Calculated properties

Formula; Case; Method; Result
gaseous BaI2⁻; doublet, anion of: barium diiodide; ωB97X-D3(BJ); "Hirshfeld charge on the Ba atom 0.02 e; Hirshfeld charge on each I atom -0.51 e; Hirshfeld spin population on the Ba atom 0.96; Hirshfeld spin population on each I atom 0.02"
gaseous BaH⁻; singlet, anion of: barium monohydride; ωB97X-D3(BJ); "Hirshfeld charge on the Ba atom -0.59 e; Hirshfeld charge on the H atom -0.41 e"